[r2SCAN+rVV10, from the Fermi surface] SnHgSe in Cmme, No. 67: average plasma frequency ω_p = 3.35 eV